First-principles data

We ran HSE06+D3(BJ) on neutral Zr on the Hf site (Zr(Hf)) (next to 6 Se) in Hf2Zr2S3Se5 [P1] (24-atom supercell) and found that its calculated maximum gap around the Fermi energy is 0.949 eV and its calculated highest occupied to lowest unoccupied eigenvalue gap is 0.949 eV. When a neutral Zr vacancy in SrZrO3 [C2/m] (40-atom cell) is calculated with DFT-PBEsol, the calculated maximum gap around the Fermi energy is 3.130 eV and the calculated highest occupied to lowest unoccupied eigenvalue gap is 0.000 eV. We ran DFT-PBEsol on S on the Te site (S(Te)) in Cu3NbSe3Te [R3m] (substitution level 1/4) and found that its calculated maximum gap around the Fermi energy is 1.119 eV and its calculated highest occupied to lowest unoccupied eigenvalue gap is 1.119 eV. We ran DFT-HSE06 on MgHgTe2 [C2/c] and found that its calculated maximum gap around the Fermi energy is 2.336 eV and its calculated highest occupied to lowest unoccupied eigenvalue gap is 2.336 eV.